Simulation summary

Task: estimate the DFT-LDA result for a (10-10) film of Sc3Ru2Ir (about 8 Å thick ({211} on the underlying cubic axes)).
Answer: density of states within about 0.2 eV of the Fermi energy 0.724 states/eV per atom

Task: estimate the r2SCAN+SOC result for the ordered Ti2Ge0.5Si0.5 (101) surface (P4/mcc, no. 124) (9.6 Å thick film).
Answer: density of states within about 0.2 eV of the Fermi energy 0.731 states/eV per atom

Task: estimate the HSE06 hybrid DFT result for Mo2RhTi2 (I4/mmm, no. 139).
Answer: density of states within about 0.2 eV of the Fermi energy 0.265 states/eV per atom

Task: estimate the DFT (PBEsol) result for the GeSi5VW2 (100) surface (Fmm2, no. 42) (4.5 Å thick film).
Answer: density of states within about 0.2 eV of the Fermi energy 0.655 states/eV per atom

Q: What does DFT-LDA give for a (110)-cut slab of AuSn (thickness ~15 Å, Al replacing the outermost Sn atoms)?
A: The density of states within about 0.2 eV of the Fermi energy is 0.439 states/eV per atom.

Q: What does HISS give for the AlIn2Sc5 (100) surface (I4/mmm, no. 139) (8.9 Å thick film)?
A: The density of states within about 0.2 eV of the Fermi energy is 0.774 states/eV per atom.

Q: What does r2SCAN+rVV10 give for the (010) surface of TiCoP (Pnma) (7.0 Å film)?
A: The density of states within about 0.2 eV of the Fermi energy is 0.833 states/eV per atom.

Q: What does DFT (PBEsol) give for the Os2Si2Y (100) surface (I4/mmm, no. 139) (6.2 Å thick film)?
A: The density of states within about 0.2 eV of the Fermi energy is 0.806 states/eV per atom.

Task: estimate the r2SCAN meta-GGA result for the B2HfNi2 (100) surface (I4/mmm, no. 139) (6.8 Å thick film).
Answer: density of states within about 0.2 eV of the Fermi energy 0.949 states/eV per atom

Q: What does r2SCAN meta-GGA give for the Se2Zr3 (100) surface (I4/mmm, no. 139) (7.3 Å thick film)?
A: The density of states within about 0.2 eV of the Fermi energy is 1.162 states/eV per atom.

Q: What does DFT (PBEsol) give for the InSc2Se (11-20) surface (R-3m, no. 166) (3.6 Å thick film)?
A: The density of states within about 0.2 eV of the Fermi energy is 1.244 states/eV per atom.

Q: What does optPBE-vdW give for the CuLaNiSi2 (100) surface (P4/nmm, no. 129) (6.1 Å thick film)?
A: The density of states within about 0.2 eV of the Fermi energy is 0.721 states/eV per atom.

Q: What does DFT (PBEsol) give for the In2LaNi9 (100) surface (P4/mbm, no. 127) (8.2 Å thick film)?
A: The density of states within about 0.2 eV of the Fermi energy is 1.237 states/eV per atom, the spin polarisation near the Fermi level is -46.87 % and the largest local spin magnetic moment μ_spin is 0.369 μB.

Q: What does r2SCAN meta-GGA give for Mo4TaW5 (P4/mmm, no. 123) (remark: doubtful)?
A: The density of states within about 0.2 eV of the Fermi energy is 0.502 states/eV per atom.

Task: estimate the r2SCAN meta-GGA result for the (100) surface of RhAg2F8 (C2/m) (14.5 Å film) (remark: doubtful: the cells may be in different spin or electronic states, so their differences needn't come from the stated change).
Answer: density of states within about 0.2 eV of the Fermi energy 0.504 states/eV per atom and spin polarisation near the Fermi level -59.23 %

Task: estimate the DFT-LDA result for the Fe4NiPt3 (110) surface (P4/mmm, no. 123) (9.4 Å thick film).
Answer: density of states within about 0.2 eV of the Fermi energy 0.867 states/eV per atom, spin polarisation near the Fermi level -53.07 % and largest local spin magnetic moment μ_spin 3.142 μB